Calculated properties

* amorphous Si3N4 surface with 4.3 NH2 nm⁻² and 4.3 NH nm⁻², reaction N-H* + Ru(EtCp)2 → N-Ru(EtCp)* + EtCpH (Ru(EtCp)2 = bis(ethylcyclopentadienyl)ruthenium) at a full inhibitor layer of benzotriazole (bound by benzotriazole + NH2* → C6H4N3* + NH3; 3.4 per nm²), less one molecule per cell,, 1.16 nm² supercell: rev-vdW-DF2//r2SCAN+rVV10 (remark: not checked against measurements; its edge-sharing tetrahedra may be unusually reactive; one patch of a glass that a learned potential made; the slab has a lower form) transition-state energy (relative to the separated reactants) 2.00 eV, activation barrier (from the adsorbed state) 2.94 eV, shift of the transition-state energy by the inhibitor (inhibited less uninhibited surface, each at its best site) 0.38 eV, reaction energy (from the separated reactants to the adsorbed products) 1.14 eV, reaction energy (from the separated reactants to the separated products) 1.93 eV
* amorphous In-Ga-Zn oxide (In:Ga:Zn = 1:3:2), O atom (bonded to 1 In and 2 Ga; 3.91 Å from the defect) at interstitial H (charge +1; as a hydroxyl; nearest metals Ga at 2.4 Å, Zn at 2.6 Å, In at 2.6 Å, Ga at 2.7 Å and Zn at 2.9 Å): LAK on r2SCAN geometries (remark: such values missed their lab check; a learned potential made the glass) quadrupole coupling C_Q of ¹⁷O 4.85 MHz
* bare Si-Co-Si-terminated CoSi2(111) surface, reaction SiMe3(NMe2) → C5H14NSi* + H* (by C-H scission; SiMe3(NMe2) = (dimethylamino)trimethylsilane), lateral cell area 1.10 nm², under 10 Pa of gas: transition-state theory on rev-vdW-DF2//r2SCAN+rVV10 (remark: this method missed its lab check on sticking probabilities) Arrhenius activation energy of the reaction from the adsorbed state (250 °C) 0.52 eV, log10 of the rate constant of the reaction from the adsorbed state in s⁻¹ (250 °C) 9.9, log10 of the reverse rate constant in s⁻¹ (250 °C) 8.7, log10 of the reaction probability per collision (250 °C) -1.6
* CH3CHCHC adsorbed on the Ir(211) surface: rev-vdW-DF2 (remark: this method missed its lab check) formation energy (against CH4(g) and H2(g)) 2.42 eV
* neutral complex [Sn(C2O4)(OH)2(H2O)2] in water, octahedral, singlet, ligand bound by 2 carboxyl O; ligand, in any protonation state: oxalate: B3LYP-D4/C-PCM with no outer waters O-H bond length of the most positive H 0.975 Å, zero-point energy 268.3 kJ/mol, coordination number of Sn 6
* dissociative electron attachment to gas-phase RuF3Cl yielding F⁻ and RuF2Cl: r2SCAN-D4//ωB97X-D3(BJ) (remark: not checked against measurements; a ground state's spin is unsure) thermochemical threshold energy at 0 K 0.36 eV
* In2O3 with an amorphous structure, In atom (bonded to 5 O at 2.08 to 2.31 Å), quenched structure 3, no defects: r²SCAN (remark: such values missed their lab check, which had only other elements; a learned potential made the glass) quadrupole coupling C_Q of ¹¹⁵In -228 MHz, field-gradient asymmetry η 0.06
* the gas-phase reaction TeF2 + NH3 → TeF(NH2) + HF: transition-state theory on CCSD(T)//PBE0-D3(BJ) (remark: not checked against measurements; the barrier from the reactants' complex may be much higher) log10 of the rate per molecule in s⁻¹ under 100 Pa of the co-reactant (200 °C) -5.0, log10 of the rate per molecule in s⁻¹ under 100 Pa of the co-reactant (300 °C) -3.7, log10 of the rate per molecule in s⁻¹ under 100 Pa of the co-reactant (400 °C) -2.8
* gaseous Sb(iPr)Cl2⁻, doublet, anion of: dichloro(isopropyl)antimony: ωB97X-D3(BJ) zero-point energy 2.594 eV
* cadmium selenide (space group P63mc), extrinsic (extra-plane) stacking fault on (0001), with a periodicity of 53 Å: HSE06 on r2SCAN geometries calculated band gap narrowing 0.023 eV, valence band edge relative to the perfect crystal's 0.006 eV, conduction band edge relative to the perfect crystal's -0.017 eV, calculated band gap without the fault 1.547 eV
* clean Ge(001)-(2×1), reaction PH3(g) → PH2* + H* (dissociative adsorption; PH2 goes to the Ga atom and H to the Ge atom) at the two atoms of one dimer (bare Ge and bare Ga), 2.56 nm² surface cell: r2SCAN+rVV10 (remark: this method missed its lab check on barriers) transition-state energy (relative to the separated reactants) 0.20 eV, reverse barrier 1.29 eV
* InGaZnO4 with an amorphous structure, O atom (bonded to 1 In and 3 Zn; 4.00 Å from the defect) at an O vacancy holding one H (charge +1; as H on metal; the missing O was bonded to 1 Ga and 2 Zn; nearest metals Ga at 1.7 Å, Zn at 2.2 Å, Zn at 2.3 Å, Ga at 3.2 Å and Ga at 3.4 Å): r²SCAN (remark: not checked against measurements; a learned potential made the glass; without the cell's charged background, about 0.2 eV higher per unit of positive charge; with the core hole its sign may differ) initial-state O 1s binding-energy shift (relative to its element's mean in the defect-free film) 0.12 eV, initial-state O 1s binding-energy shift (relative to the same atom without the defect) 0.02 eV
* gas-phase ion-pair formation e⁻ + Si(OMe)2(OEt) → Si(OMe)(OEt)⁺ + OCH3⁻ + e⁻: ωB97M-V//ωB97X-D3(BJ) (remark: not checked against measurements) thermochemical threshold energy at 0 K 9.63 eV
* splitting of CH2C(O)O* into co-products CH2* and CO2* on the (111) face of nickel: optB88-vdW//rev-vdW-DF2 (remark: the same calculation in rev-vdW-DF2 missed its lab check) activation barrier from the adsorbed reactant 0.72 eV
* titanium trialuminide (space group I4/mmm), vacancy-assisted Li migration, Al-site substitutional–vacancy pair, vacancy also on the Al site: r²SCAN (remark: not checked against measurements; the host rearranges differently round the pair and the lone vacancy) solute-vacancy binding energy (positive if they attract) 0.39 eV
* In-Ga-Zn oxide (amorphous, 1:3:6 metal atomic ratio), Zn atom (neighbours O at 1.87, 1.96, 2.01 and 2.08 Å; nearest metal Zn at 2.93 Å; 3.71 Å from the defect) at interstitial H (charge 0; as H on metal; nearest metals Zn at 1.7 Å, Zn at 1.7 Å, Zn at 2.8 Å, Zn at 3.0 Å and Zn at 3.1 Å): LAK on r2SCAN geometries (remark: a learned potential made the glass; the structure isn't a minimum in HSE06; the isotropic part lacks core polarization; this form is never the stable one in HSE06) isotropic ⁶⁷Zn hyperfine coupling -8.9 MHz, principal ⁶⁷Zn hyperfine value (smallest in size) -7.9 MHz, principal ⁶⁷Zn hyperfine value (middle in size) -8.8 MHz, principal ⁶⁷Zn hyperfine value (largest in size) -10.0 MHz
* intermediate of the gas-phase reaction Hf(N(CH3)2)3Cp + SiH(NH2)3 → HfH(N(CH3)2)2Cp + Si(NH2)3(N(CH3)2), singlet, with both the old and the new bonds; second reactant: a molecular model of a hydride on nitride; surface modeled: silicon nitride: r2SCAN-D4//ωB97X-D3(BJ) (remark: not checked against measurements) enthalpy at 298 K relative to the separated reactants -18.1 kJ/mol
* surface reaction cyclo[CH(SiH)CHCHCHCH](ads) → Cp(ads) + SiH(ads) on Si-terminated MnP-type RhSi(011) (b < a < c setting): r2SCAN+rVV10//rev-vdW-DF2 (remark: the same calculation in rev-vdW-DF2 missed its lab check) activation barrier from the adsorbed reactant 0.69 eV
* gas-phase dissociation AlCpH2 → AlH2 + Cp: CCSD(T)//ωB97X-D3(BJ) (remark: not checked against measurements) bond dissociation energy at 0 K 3.42 eV
* an adlayer of CH3 on Sc/Si-terminated ScSi(010) (axes c < a < b), 1.16 nm² cell: rev-vdW-DF2 (remark: the surface itself rearranges) work function (10.3 per nm²) 4.25 eV, mean Bader charge per adsorbate (10.3 per nm²) -0.62 e, work function (11.2 per nm²) 4.55 eV, mean Bader charge per adsorbate (11.2 per nm²) -0.61 e
* wurtzite Al0.75Sc0.25N doped with Si (12.5% of cation sites), charge-compensated by cation vacancies (4.17% of cation sites), no applied stress, one quasirandom Al28Sc12Si6N48 supercell, lowest-energy route found for polarity inversion of 48 f.u., path unconstrained: r2SCAN+rVV10 volume per cation site (at the transition state) 22.39 Å³, c/a ratio (at the transition state) 1.533, calculated band gap (at the transition state) 2.93 eV
* Si-Si bond breaking by HO2⁻ in water via the O-O-preserving pathway for silicon modeled as a SiH2(SiH3)-SiH3 cluster, microsolvated by 3 extra waters, 1 mol/L etchant, associative route: ωB97M-V/C-PCM//B3LYP-D4 (remark: this method missed its lab check) Gibbs energy of the reactant complex relative to the separated reactants (25 °C) 22.3 kJ/mol, Gibbs energy of the first transition state relative to the separated reactants (Si-O forms, 25 °C) 24.6 kJ/mol, Gibbs energy of the first intermediate relative to the separated reactants (adduct, 25 °C) 13.6 kJ/mol, Gibbs energy of the second intermediate relative to the separated reactants (with the bond broken and a new group on the center, 25 °C) 44.3 kJ/mol, Gibbs energy of the product complex relative to the separated reactants (25 °C) -66.2 kJ/mol
* cyclo[C(CCH2)CHCH(O)CHCH]* + O* → cyclo[C(CCH)CHCH(O)CHCH]* + OH* on Ru(10-11): RPBE//rev-vdW-DF2 (remark: not checked against measurements) reaction energy (each species adsorbed separately) 0.31 eV
* gas-phase reaction CH3C(CH2)NH2 → CH3C(CH2)NH + H: r2SCAN+rVV10//PBE0-D3(BJ) reaction enthalpy at 298 K 353.7 kJ/mol